Computed values

- Ni2PtAl3 (space group P3m1): EAM (force field) (remark: doubtful: it relaxed to a cell whose proportions differ from the given one's by over 8%) volume 14.3 A^3/atom
- In3Ga2AlP6 (space group Pm), P = 3 GPa: r2SCAN meta-GGA volume 22.1 A^3/atom
- Ru7Pb3 (space group C2/m): DFT (PBEsol) volume 16.1 A^3/atom
- TiRu8 (space group I4/mmm): PET-MAD-S 1.6 (machine-learned potential) volume 13.8 A^3/atom